RhInGa (space group Pnma)
functional: r2SCAN
interband contribution to ε_2 at 0.5 eV: 33
interband contribution to ε_2 at 0.75 eV: 21
interband contribution to ε_2 at 1 eV: 21
interband contribution to ε_2 at 1.25 eV: 19
interband contribution to ε_2 at 1.5 eV: 18
interband contribution to ε_2 at 2 eV: 18

Ba4SrMo3O12 (space group Immm)
functional: HSE06
calculated bandgap: 0.78 eV

BiNbF10 (space group P-1)
functional: r²SCAN+rVV10
electron density-of-states effective mass: 1.9 m_e
electron effective density of states (Nc) at room temperature: 6.6e+19 per cm³
energy distance from the lowest conduction band to the next: 0.23 eV
effective hole mass: 7.5 m_e
m*_DOS,h: 8.9 m_e
effective DOS N_v (T = 300 K): 6.7e+20 per cm³

MgHf2In5 (space group Pbam)
functional: r2SCAN
ħω_p: 4.67 eV
Fermi velocity v_F (rms): 7.02 ×10⁵ m/s
ρ·λ: 17.4 ×10⁻¹⁶ Ω m²
ħω_p,min: 4.28 eV
highest plasma frequency ω_p in any direction: 5.01 eV
product of resistivity and electron mean free path along the most favourable axis: 16.5 ×10⁻¹⁶ Ω m²

gadolinium copper oxide (Gd2CuO4) (space group Cmce)
functional: r2SCAN
electron band mass: 1.10 m_e

Y2RuIr (space group P4/mmm)
functional: r2SCAN
interband contribution to ε_2 at 0.5 eV: 103
interband contribution to ε_2 at 0.75 eV: 39
interband contribution to ε_2 at 1 eV: 20
interband contribution to ε_2 at 1.25 eV: 15
interband contribution to ε_2 at 1.5 eV: 13
interband contribution to ε_2 at 2 eV: 8.8

CaMoSiO5 (space group C2/c)
functional: r²SCAN+U
ΔH_f: -2.87 eV per atom

Pt3Ga2S2 (space group R-3m)
functional: r2SCAN
L*: 74
color coordinate a*: -1
yellowness (b*): 11
chroma (C*_ab): 11

Na4OAt2 (space group I4/mmm)
functional: r²SCAN shifted to the HSE06 gap + spin-orbit coupling
refractive index n (λ → ∞): 1.94
electronic dielectric constant: 3.77
RI at 589 nm: 2.03
static electronic birefringence: 0.002
Δn(589 nm): 0.003
Abbe value: 12

WMoSe2S2 (space group P3m1)
functional: r²SCAN+rVV10
ΔE_hull: 29 meV per atom
E_coh per atom: 5.13 eV per atom
ρ: 7.19 g/cm^3
ΔE_f with SOC: -0.793 eV per atom

Co4Ni2Ir3 (space group C2/m)
functional: r2SCAN
atomic volume: 12.1 Å³/atom

La2ON (space group R-3m)
functional: r2SCAN
Re(ε) at 633 nm: -1.3
optical dielectric constant (imaginary part, 633 nm): 0.43

Sc3RuGa3Ge2 (space group P-62m)
functional: r2SCAN
mean Bader atomic volume of scandium: 11.5 Å³
mean Bader atomic volume of ruthenium: 22.0 Å³
mean Bader atomic volume of gallium: 16.5 Å³
mean Bader atomic volume of germanium: 25.1 Å³

La4Ni3Ge (space group Pmm2)
functional: r2SCAN
Re(ε) at 633 nm: 1.8
optical dielectric constant (imaginary part, 633 nm): 23

YCo4B (space group P6/mmm)
functional: r2SCAN
unscreened free-electron (Drude) plasma energy: 3.30 eV
unscreened plasma energy (minimum over polarisation directions): 2.79 eV
lowest plasmon energy: 9.20 eV
−ε_1/ε_2 at 633 nm: 0.27
total solar absorptance of an opaque surface: 39 %
visible light transmittance of a 10 nm film: 23 %

Ca4InGa3 (space group Pmm2)
functional: r2SCAN
Re(ε) at 633 nm: -5.8
optical dielectric constant (imaginary part, 633 nm): 17